According to r²SCAN, 3C-SiC:B (F-43m, 0.926% of C sites, [B] = 4.5×10²⁰ cm⁻³) (periodic charge-neutral doping, pristine r2SCAN lattice constants, SOC not included) (remark: not checked against measurements; its carriers are neither clearly free nor bound; the valence band edge is ill-defined) has a computed mean energy of the in-gap dopant band (minority spin, VBM = 0) of 0.12 eV, a computed lower edge of the minority-spin impurity band in the gap relative to the VBM of -0.03 eV, a computed in-gap impurity band (IB) upper edge for minority spin (VBM = 0) of 0.22 eV, a degree of filling of the minority-spin dopant band in the forbidden gap of 71 %, a projection of the spin-down (minority) in-gap impurity band onto the B atom of 16 % and an in-gap IB weight on the NN atoms of B (minority spin, ↓) of 16 %.

At the LAK ΔSCF on r²SCAN geometries level, a Ga atom (neighbours O at 1.80, 1.82 and 1.91 Å; H at 1.63 Å; nearest metal Zn at 3.13 Å; 1.63 Å from the defect) at an O vacancy holding two H (charge 0; as two H on metals; the missing O was bonded to 2 Ga and 1 Zn; nearest metals Zn at 1.8 Å, Ga at 2.0 Å, Ga at 2.2 Å, In at 3.6 Å and Zn at 3.7 Å) in amorphous phase of InGaZnO4 (270 K/ps quench) (remark: not checked against measurements; a learned potential made the glass; includes a lasting rearrangement of the glass) shows a ΔBE(Ga 2p) relative to the Ga mean in the defect-free film of 0.03 eV.

At the RPBE//rev-vdW-DF2 level, *Mo(PF3) → *Mo + *PF3 on Mo(110) (remark: this method puts whole depositions too far uphill) shows a reaction energy at infinite separation of the adsorbed species of 0.25 eV.

At the r²SCAN level, niobium (Nb) (Im-3m) (sheared along [-1-11] on (112), cell otherwise free to relax) (remark: the structure may change to another form before the highest stress) shows a Nb–Nb distance for the most elongated Nb–Nb neighbor pair under 14% shear strain of 3.481 Å, a Nb–Nb distance for the most elongated Nb–Nb neighbor pair under 17.5% shear strain of 3.548 Å, a Nb–Nb distance for the most elongated Nb–Nb neighbor pair under 21% shear strain of 3.615 Å, a Nb–Nb distance for the most elongated Nb–Nb neighbor pair under 22.8% shear strain of 3.649 Å and a Nb–Nb distance for the most elongated Nb–Nb neighbor pair under 24.5% shear strain of 3.684 Å.

At the r²SCAN+rVV10 level, MoO2Cl2 on clean Ti(0001) (not dissociated, surface concentration 0.84E14 cm-2) (remark: partly dissociated, with a bond stretched by over 18%; the slab's magnetism is unchecked; the slab's magnetism is probably much exaggerated) shows a shortest bond from adsorbate Mo to surface Ti of 2.43 Å, a shortest bond from adsorbate Cl to surface Ti of 2.55 Å, a shortest bond from adsorbate O to surface Ti of 1.95 Å, a largest change in molybdenum-oxygen bond length on adsorption of 0.430 Å and a largest change in molybdenum-chlorine bond length on adsorption of 0.242 Å.

According to scalar-relativistic Hartree-Fock, a pair of neutral Mg and Cs atoms in vacuum (lowest state found, E(AB) − E(A) − E(B)) (remark: not checked against measurements) has a pair potential V(r) at r = 0.2 Å of 11426.0 eV, a pair potential V(r) at r = 0.25 Å of 7059.7 eV, a pair potential V(r) at r = 0.3 Å of 4709.0 eV, a pair potential V(r) at r = 0.35 Å of 3269.5 eV, a pair potential V(r) at r = 0.4 Å of 2312.6 eV and a pair potential V(r) at r = 0.45 Å of 1679.1 eV.

According to PBEsol + non-self-consistent spin-orbit coupling on rescaled r²SCAN geometries, a free-standing 1.78 nm thick (11-20) film of Os (P63/mmc) (13 atomic layers, 300 K, current along [1-100]) (remark: not checked against measurements; the relaxation wasn't fully converged; functionals differ widely on its moments) has a G_ball/W of 11.2 G₀/nm, a G_ballistic/A of 0.491 ×10¹⁵ S/m², a (G_bal/A)/(G_bal/A)_bulk of 0.450 and an electrical conductivity normalized to the bulk value for the same constant relaxation time of 0.131.

At the RPBE//r²SCAN+rVV10 level, the reaction EtI → C2H5* + I* (EtI = iodoethane) on clean tungsten (110) surface (1.13 nm² surface unit cell) (remark: not checked against measurements) shows an energy change of reaction from isolated reactants to adsorbed products of -2.01 eV.

At the B2GP-PLYP-D3(BJ)//ωB97X-D3(BJ) level, the gas-phase dissociative ionization e⁻ + GaMe2Ph → GaMePh + CH3⁺ + 2 e⁻ (remark: not checked against measurements) shows a thermochemical onset at 0 K of 13.00 eV.

According to ωB97M-V//ωB97X-D3(BJ), the removal of one chlorine atom from an isolated IrH2Cl molecule to leave IrH2 (remark: not checked against measurements) has a BDE at 0 K of 3.41 eV.

According to r²SCAN+rVV10//rev-vdW-DF2, SiH2F* → SiH2* + F* on the Si/Ti-terminated C54-TiSi2(131) surface (lattice parameters a < b < c) (remark: the same calculation in rev-vdW-DF2 missed its lab check) has a reaction barrier measured from the adsorbed reactant of 0.09 eV.

At the HSE06 on r²SCAN geometries level, an O atom (bonded to 2 In and 1 Ga at 1.80 to 2.19 Å) in amorphous oxide with a metal composition of In:Ga:Zn = 3:1:2 (defect-free, melt-quenched sample 3) (remark: such values missed their lab check; a learned potential made the glass; the sign means little, as η is near 1) shows an oxygen-17 quadrupolar coupling C_Q of 5.47 MHz.

At the DD-RSH-CAM level, Ge substituting for Zr (Ge(Zr)) in ordered Hf0.5Zr0.5O2 (P-1) (chemically ordered alloy) shows a nearest-neighbour Ge–O distance, charge state +2 of 1.83 Å, a displacement of Ge from the lattice site in charge state +2 of 0.46 Å, a nearest-neighbour Ge–O distance, charge state 0 of 1.85 Å, a displacement of Ge from the lattice site in charge state 0 of 0.19 Å, a nearest-neighbour Ge–O distance, charge state -2 of 1.92 Å and a displacement of Ge from the lattice site in charge state -2 of 0.33 Å.

According to r²SCAN+rVV10 on rescaled rev-vdW-DF2 geometries, Ta_Ni in NiAl(110) (Al/Ni-terminated, site depth 4.2 Å) (remark: the same calculation in rev-vdW-DF2 missed its lab check on pure metals) has a ΔE for host + Ta(s) → host with Ta replacing one Ni + Ni(s, ferromagnetic) of 2.82 eV.

According to r²SCAN, vacancy-mediated migration of Mn in titanium nitride (TiN) (Fm-3m) (replacing nitrogen, with a nitrogen-site vacancy as its partner) (remark: this method missed its lab check) has an extrinsic diffusion activation energy (fixed vacancy concentration) of 2.31 eV.

According to ωB97X-D3(BJ), gaseous ZrF4(NH3) (name: amminetetrafluorozirconium) has a Hirshfeld charge q(Zr) of 0.90 e, a Hirshfeld net atomic charge on each fluorine of -0.29 e and a partial charge carried by the NH₃ ligand in the Hirshfeld scheme of 0.26 e.